DFT results

At the r²SCAN level, triclinic Rb8Al8O15(O2) in P1, no. 1 shows a shear modulus of 37 GPa and a Young's modulus of 94 GPa.
According to r²SCAN+D4, MoSiN3H in R3m has a shear modulus of 61 GPa and a Young's modulus of 158 GPa.
At the r²SCAN+U+rVV10 level, monoclinic KCu6O8 in C2/m, no. 12 shows a shear modulus of 24 GPa and a Young's modulus of 61 GPa.
According to r²SCAN, tetragonal Ca4Si3B18 in I-4m2, no. 119 has a shear modulus of 76 GPa and a Young's modulus of 191 GPa.
According to r²SCAN+rVV10, monoclinic Bi4Cu8O4S7 in P2/m, no. 10 has a shear modulus of 28 GPa and a Young's modulus of 76 GPa.
At the r²SCAN level, Pd2Se in Pnma shows a shear modulus of 16 GPa and a Young's modulus of 46 GPa.
According to r²SCAN, orthorhombic ZnB12C2 in Imma, no. 74 has a shear modulus of 189 GPa and a Young's modulus of 448 GPa.
According to r²SCAN+rVV10, CaGa2Te4 in Cccm has a shear modulus of 18 GPa and a Young's modulus of 45 GPa.
According to r²SCAN, orthorhombic MnAl2B in Pmmm, no. 47 has a shear modulus of 79 GPa and a Young's modulus of 189 GPa.
At the r²SCAN level, monoclinic Y2HfSnW2O12 in P2, no. 3 shows a shear modulus of 75 GPa and a Young's modulus of 193 GPa.
According to r²SCAN, cubic Ba2ZrWO6 in Fm-3m, no. 225 has a shear modulus of 88 GPa and a Young's modulus of 227 GPa.
At the r²SCAN level, monoclinic Ag4Hg4V3O12(AsO4) in Pm, no. 6 shows a shear modulus of 15 GPa and a Young's modulus of 39 GPa.
According to r²SCAN+U, triclinic Ca2MgFe(CO3)4 in P-1, no. 2 has a shear modulus of 35 GPa and a Young's modulus of 95 GPa.
According to r²SCAN+rVV10, Cs3Ga2SiAsTe5 in P-1 has a shear modulus of 6 GPa and a Young's modulus of 17 GPa.
At the r²SCAN+rVV10 level, hexagonal KMo35Sb14P28 in P-6, no. 174 shows a shear modulus of 24 GPa and a Young's modulus of 63 GPa.
According to r²SCAN+rVV10, monoclinic Pb2InTe2Br in P2_1/m, no. 11 has a shear modulus of 10 GPa and a Young's modulus of 25 GPa.